Computed values

Compound & Symmetry & System & Functional & Remark & Surface formation energy [J m-2] \\
\hline
chalcostibite copper antimony disulfide & - & (010) surface plane, 9.6 Å film & PET-OMat-S (machine-learned potential) & - & 0.28 \\
RhCo₄Ni₂ & R3m & (112̄0) surface plane, 3.8 Å film & SevenNet-l3i5 (machine-learned potential) & - & 2.28 \\
wurtzite zinc(II) oxide & P6₃mc & (101̄0) surface plane, 11.2 Å film & MACE-MPA-0 (machine-learned potential) & - & 0.89 \\
Au₂O₃ (digold trioxide) & Fdd2 & (010) surface plane, 6.4 Å film & MACE-MPA-0 (machine-learned potential) & - & 0.98 \\
HfSiC2 & P63mc & (11-20) surface, 8.3 Å film & GGA-PBEsol & doubtful: it includes the strain energy of another functional's geometry & 1.42 \\
NaCl-type lanthanum antimonide & - & (110) surface plane, 4.6 Å film & GGA-PBE & doubtful: it includes the strain energy of another functional's geometry & 0.79 \\
RbAgHfTe3 & P21/m & (010) surface, 12.5 Å film & GGA-PBE & - & 0.26 \\
In₂AlAs₃ & P3m1 & (112̄0) surface plane, 6.4 Å film & PBE+D3(BJ) & doubtful: it includes the strain energy of another functional's geometry & 0.73 \\
PtCoO₂ delafossite & - & (112̄0) surface plane, 4.3 Å film & rev-vdW-DF2 & doubtful: it includes the strain energy of another functional's geometry & 2.05 \\
InGaP2 & P3m1 & (11-20) surface, 8.1 Å film & PET-OMat-S (machine-learned potential) & - & 0.52 \\
CsI₃ (cesium triiodide) & Pnma & (001) surface plane, 15.1 Å film & PET-OMAD-S (machine-learned potential) & - & 0.08 \\
ReGe₂ & C2/m & (100) surface plane, 4.0 Å film & LDA & doubtful: it includes the strain energy of another functional's geometry & 1.88 \\
MgW & Cmmm & (100) surface plane, 11.8 Å film & LDA & doubtful: it includes the strain energy of another functional's geometry & 2.20 \\
Tl₂WCl₆ & Fm3̄m & (111) surface plane, 5.8 Å film & GGA-PBE & - & 0.03 \\
InGaAsBi & R3m & (112̄0) surface plane, 8.9 Å film & PET-OMat-S+D3(BJ) (machine-learned potential) & - & 0.55 \\
TaNbC₂ & C2/m & (100) surface plane, 11.1 Å film & GGA-PBEsol & - & 1.78 \\